crystal & space group & case & method & remark & result \\
\hline
α-cristobalite SiO2(101) with 4.9 single silanols per nm² & - & band of the bend of CH bonded to two C and Hf (the 2nd highest in wavenumber of 5 such; 2 modes per cell) at the reacting site after the step O-Hf(C5H5)2Cl* + H2O → O-Hf(C5H5)2(OH)* + HCl (earlier: HfCp2Cl2 binds at O-H and loses Cl as HCl), 1.6 nm² cell & rev-vdW-DF2 & such values missed their lab check in r2SCAN+rVV10; the product may have lower forms & harmonic band position averaged over modes with intensities as weights 1253 cm^-1 \\
zinc blende ZnTe & - & vacancy-H pair (V$_\text{Zn}$–H$_\text{i}$), charge -1, C3v symmetry, local vibrational mode: the 2nd highest of 2, a bend or wag of H across its bond to Te, 2-fold degenerate & RPBE at r2SCAN's lattice & - & harmonic vibrational frequency (64-site supercell, single k-point) 389 cm^-1 \\
4H-SiC & P63mc & B on Si's site next to B on Si's site, 4H polytype, charge -1, C1 symmetry, local vibrational mode: the 3rd highest of 5, mostly of atoms other than the defect's B and B, in a phonon gap & r²SCAN & its lab check passed, but had no case like this & ω$_{harm}$ 702 cm^-1; harmonic LVM frequency with the defect's B pair as ¹⁰B–¹⁰B instead of ¹¹B–¹¹B 705 cm^-1 \\
wurtzite ZnO & P63mc & Mg on Zn's site next to interstitial Li, charge +1, Cs symmetry, local vibrational mode: the 2nd highest of 5 & HSE06 at r2SCAN's lattice & its lab check passed, but had no case like this; may lie within the host's longitudinal optical band & ω$_{harm}$ 605 cm^-1 \\